Calculated properties

Calculations on Ba2InOsO6 in Fm-3m with DFT (r2SCAN) yield a saturation magnetisation μ_0M_s of 0.00 T and a FM stabilisation energy against the most favourable competing order of -33 meV per magnetic atom. Calculations on Ti2VO4 in C2/m with r2SCAN+U yield a saturation magnetisation μ_0M_s of 0.00 T and a FM stabilisation energy against the most favourable competing order of -129 meV per magnetic atom.